| formula | symmetry | case | theory | result |
|---|---|---|---|---|
| Mg3Bi2 (trimagnesium dibismuthide) | I-42d | temperature: 900, bands: hse06, carriers: holes, doping: 19 | AMSET without the carriers' screening of phonons (r2SCAN's bands fitted to HSE06's, with spin-orbit coupling) | thermoelectric power from AMSET for 10¹⁹ holes/cm³ at 900 K 346 μV K⁻¹; peak thermoelectric power factor (PF) for holes calculated with AMSET at 900 K 19.7 μW/(cm K²); p-type PF_max (AMSET, best axis, 900 K) 20.6 μW/(cm K²); AMSET p-type PF_best/PF_worst at 900 K and the optimal doping for the best axis 1.1; peak p-type ZT at 900 K with an assumed lattice thermal conductivity 0.96 |
| Sn7Sb2Te2 | R-3m | (01-15)-oriented surface | DFT (PBEsol) | γ_surf 0.46 J/m2 |
| Ti3Ta7 | P2/m | - | DFT (PBEsol) | formation energy per atom 0.04 eV/atom |
| CuZnAuSiTe4 | I-4 | temperature: 300, bands: hse06, carriers: electrons, doping: 19 | AMSET without the carriers' screening of phonons (r2SCAN's bands fitted to HSE06's, with spin-orbit coupling) | n-type Seebeck coefficient S (10¹⁹ cm⁻³, 300 K, AMSET) -140 μV K⁻¹; AMSET-calculated power factor (PF) at 300 K, maximised over electron concentration 11.3 μW/(cm K²); AMSET power factor at 300 K and optimal electron doping along the most favourable axis 12.8 μW/(cm K²); AMSET n-type PF_best/PF_worst at 300 K and the optimal doping for the best axis 1.5; peak n-type ZT at 300 K with an assumed lattice thermal conductivity 0.23 |
| Ti5Si2P2 | Cmce | - | DFT (PBEsol) | atomic volume 14.6 Å^3/atom |
| Ba2HgF6 | P2_1/c | - | r2SCAN meta-GGA | modulus of rigidity (G) 18 GPa; Young's modulus E 50 GPa |
| CaGdCo4As4 | P4/mmm | - | phonons alone in PBEsol, with the spins held in order, at 300 K | resistivity due to electron-phonon scattering at 300 K 26.11 μΩ-cm; electron MFP for e-ph scattering ℓ_e-ph(300 K) 6.7 nm |
| Mg4ZnSe5 | R3m | - | Boltzmann equation in r2SCAN+rVV10 | r2SCAN BTE coherent share of κ_lat at 300 K 0.98 %; κ_lat anisotropy (most conductive over least conductive direction) at T = 300 K in r2SCAN with a dispersion correction 1.4; lattice thermal conductivity along the least conductive direction at 300 K (dispersion-corrected r2SCAN) 10.8 W/(m·K); r2SCAN+vdW average phonon linewidth-to-frequency ratio at 300 K 0.8 %; average lattice thermal conductivity at 300 K from the Boltzmann transport equation with r2SCAN 13.62 W/(m·K) |
| Al5AsP4 | Cmc2_1 | - | r2SCAN+rVV10 | bulk modulus B 89 GPa |
| GaAl3O6 | R3 | - | r2SCAN with the gap of HSE06, with independent particles | max. principal optical refractive index extrapolated to zero photon energy 1.77; E_0 (Wemple-DiDomenico model) 13.8 eV |
| YAlO3 (yttrium monoaluminate) | Pnma | - | r2SCAN meta-GGA | κ_L along the highest-κ direction at 300 K (r2SCAN, BTE) 12.29 W/(m·K); r2SCAN-calculated κ_ph/CLTE at T = 300 K 1.63 MW/m |
| pyrite-type platinum diphosphide | Pa-3 | - | r2SCAN meta-GGA | formation energy per atom -0.79 eV/atom |
| Na4AgPO4 | P2_1/c | - | r2SCAN meta-GGA | density ρ 3.28 g/cm3; ΔE vs. competing phases 73 meV/atom; cohesive energy per atom 4.03 eV/atom; electronic DOS g(E_F) 0.06 per eV per atom |
| Ga8As7P | F-43m | - | r2SCAN meta-GGA | calculated bandgap 1.10 eV |
| W5Se4S6 | R3m | - | HSE06 hybrid DFT | calculated E_g^dir 1.30 eV |
| Sr2LaCu3O7 | Pmmm | - | r2SCAN meta-GGA | atomic volume 13.0 Å^3/atom |